According to r²SCAN+rVV10, Rb4ScPu3Se8 in R-3m has a formation energy of -1.8 eV/atom. According to r²SCAN+U shifted to the HSE06 gap, BaAlCr2O8 in #1 has a refractive index at 589 nm (at 30° from c) of 0.61, a refractive index at 589 nm (at 36° from a) of 1.60 and a refractive index at 589 nm (at 54° from b) of 2.08. At the DFT-r2SCAN level, DyRh3Si2 in #191 shows a reflectance (450 nm) of 42 %, a reflectance (550 nm) of 66 %, a reflectance (633 nm) of 62 % and a reflectance (650 nm) of 62 %. According to DFT-r2SCAN, Sr2La4Mg2RuO12 in #139 has a nearest neighbours (Mg–O) of 1.94 Å, a nearest neighbours (Ru–O) of 1.94 Å, a nearest neighbours (La–O) of 2.33 Å and a nearest neighbours (Sr–O) of 2.34 Å. At the r²SCAN+rVV10 level, C22H30N4O2 in #2 shows a hole mass (at 11° from [1−1−1]) of 3.6 m_e, a hole mass (at 25° from the normal to the bc plane) of 26 m_e and a hole mass (at 13° from [1−11]) of 46 m_e. At the DFT-r2SCAN level, SrRhGe2 in #63 shows a colour CIELAB (L*) of 75, a colour CIELAB (a*) of 3, a colour CIELAB (b*) of 10 and a colour CIELAB (C*) of 10. At the r²SCAN+rVV10 shifted to the HSE06 gap level, CrO2Cl2 in #4 shows a refractive index at 589 nm (along b) of 2.14, a refractive index at 589 nm (at 29° from a) of 2.15 and a refractive index at 589 nm (at 12° from c) of 2.21. According to DFT-r2SCAN, MgCu2As2 in #139 has a colour CIELAB (L*) of 72, a colour CIELAB (a*) of 7, a colour CIELAB (b*) of 1 and a colour CIELAB (C*) of 7. According to r²SCAN+U+rVV10, CdMn5Br12 in #12 has a net magnetic moment of 0.3 μB/atom. At the DFT-r2SCAN level, La3Mg2Al7 in #166 shows a field gradient Vzz (Mg) of -0.56 ×10²¹ V/m², a field gradient's asymmetry (Mg) of 0.00, a quadrupole coupling size (Mg) of 2.69 MHz and a highest NQR line (Mg) of 0.806 MHz. At the DFT-r2SCAN level, Y8Ag2Zn in C2/m shows a plasma frequency of 1.70 eV, a rms Fermi velocity of 2.09 ×10⁵ m/s, a resistivity times mean free path of 37.1 ×10⁻¹⁶ Ω m², a lowest plasma frequency of 1.60 eV, a highest plasma frequency of 1.83 eV and a resistivity times mean free path along best axis of 32.9 ×10⁻¹⁶ Ω m². According to r²SCAN+U, Mn3In2O8 in #12 has a density of 5.85 g/cm³. According to DFT-r2SCAN, Y2Zn2Sn in #65 has a nearest neighbours (Zn–Zn) of 2.54 Å, a nearest neighbours (Zn–Sn) of 2.83 Å and a nearest neighbours (Y–Zn) of 2.98 Å. At the DFT-r2SCAN level, Hf3FeRu4 in #123 shows an interband ε2 (0.5 eV) of 22, an interband ε2 (0.75 eV) of 19, an interband ε2 (1 eV) of 15, an interband ε2 (1.25 eV) of 21, an interband ε2 (1.5 eV) of 23 and an interband ε2 (2 eV) of 26. According to r²SCAN+rVV10, Sb3Te2S8 in #12 has a field gradient Vzz (Te) of 20.8 ×10²¹ V/m² and a field gradient's asymmetry (Te) of 0.33. According to DFT-r2SCAN, PbZn2F6 in #162 has an electrons per atom (filled shells, F 2p) of 5.7 and a band centre from the valence band top (filled shells, F 2p) of -3.18 eV.